Simulation summary

compound  space group  system  theory  surface energy per unit area [J/m2]
Mo4Cr  I4/m  (110)-oriented surface, film thickness 4.9 Å  DFT (PBEsol)  3.43
LaAuCu2  R3m  (11-20) surface, 6.4 Å film  DFT (PBEsol)  1.18
half-Heusler LiZnAs  F-43m  (110)-oriented surface, film thickness 16.6 Å  DFT (PBEsol)  0.59
Ru4FeIr4  I4/mmm  (110)-oriented surface, film thickness 11.3 Å  r2SCAN meta-GGA  3.28